formula; space group; system; functional; remark; result
rearranged form of bare monoclinic HfO2(001), then modified (added HCl: 0.9 per nm²); -; recoil ejection of H from the surface, primary knock-on atom H in the topmost position, 1 H–O bond to the slab, directed along the normal toward vacuum, 1.06 nm² cell, 0 K; r2SCAN; not checked against measurements; rigid dissociation energy for loss of neutral H (no atoms relaxed) 5.31 eV
YAG (Y₃Al₅O₁₂); Ia-3d, No. 230; point defect Co_Y; DD-RSH-CAM; "a further charge may be stable; this method missed its lab check"; lowest stable net charge -1 e